Formula & Space group & Functional & Result \\
\hline
Ba5Au4Zn intermetallic & P4/mmm, no. 123 & r²SCAN & daylight through a 10 nm film 52 %; width of hyperbolic range 0.00 eV; mean interband ε2 from 800 to 2500 nm 9.3 \\
PbCu2SiS4 & P3221, no. 154 & r2SCAN shifted to the HSE06 gap & refractive index at long wavelengths 2.71; electronic permittivity 7.37; refractive index at 589 nm 2.95; birefringence at long wavelengths 0.051; birefringence at 589 nm 0.061; onset of direct absorption at 1 per μm 2.60 eV \\
Zr3Ti2Zn3 intermetallic & Immm, no. 71 & r²SCAN & interband ε2 (3 eV) 17; interband ε2 (5 eV) 5.9 \\
RbGa2P5O16 & Pc, no. 7 & r²SCAN & energy above hull 0.0 meV/atom; cohesive energy 5.21 eV/atom; density 3.27 g/cm³ \\
(C8H14N2)Cl2 & P-1, no. 2 & r2SCAN+rVV10 & gap slope with pressure -149 meV/GPa; calculated gap slope with log volume 1.92 eV; calculated least direct gap slope with log volume 2.14 eV; hydrostatic bulk modulus 12.9 GPa \\
Sr3Ag7Al2 intermetallic & R-3m, no. 166 & r²SCAN & density 6.66 g/cm³ \\
Ba4SrAu2 intermetallic & Ima2, no. 46 & r²SCAN & nearest neighbours (Ba–Au) 3.21 Å; nearest neighbours (Sr–Au) 3.21 Å \\
Pb4Zr3TiO12 & I4mm & r²SCAN & mean electron mass 0.35 electron masses \\
Tl3SbS4 & P-1 & r2SCAN+rVV10 & gap slope with pressure -139 meV/GPa; calculated gap slope with log volume 3.13 eV; calculated least direct gap slope with log volume 2.74 eV; hydrostatic bulk modulus 22.6 GPa \\
rubidium lithium titanium sulfide RbLiTiS3 & C2/c, no. 15 & r²SCAN & nearest neighbours (Ti–S) 2.20 Å; nearest neighbours (Li–S) 2.47 Å; nearest neighbours (Rb–S) 3.32 Å \\
Fe2Pt3Al intermetallic & Cmmm, no. 65 & r²SCAN & sizes of spin moments (with spin-orbit coupling, Pt) 0.27 μB; net spin moment (with spin-orbit coupling) 7.16 μB per formula unit \\
La2NiAu3Al4 intermetallic & P-4m2, no. 115 & r²SCAN & energy of formation -0.75 eV per atom \\
PaHCl & R-3m, no. 166 & r2SCAN+rVV10 & interband ε2 (0.5 eV) 33; interband ε2 (0.75 eV) 14; interband ε2 (1 eV) 16; interband ε2 (1.25 eV) 22; interband ε2 (1.5 eV) 19; interband ε2 (2 eV) 9.7 \\
barium europium niobium oxide Ba2EuNbO6 & C2/c, no. 15 & r2SCAN shifted to the HSE06 gap & onset of direct absorption at 1 per μm 3.84 eV; calculated onset above band gap 0.13 eV; onset of direct absorption at 10 per μm 3.89 eV; direct absorption at 589 nm 0.00 per μm; efficiency of an ideal solar cell 0.5 μm thick by direct absorption 0.2 % \\
V2Cr2Al intermetallic & R-3m, no. 166 & r²SCAN & interband ε2 (0.5 eV) 58; interband ε2 (0.75 eV) 46; interband ε2 (1 eV) 26; interband ε2 (1.25 eV) 12; interband ε2 (1.5 eV) 11; interband ε2 (2 eV) 28 \\
Th5Sn4 intermetallic & P63/mcm, no. 193 & r²SCAN & mean Bader basin volume (Th) 27.4 Å³; mean Bader basin volume (Sn) 33.1 Å³ \\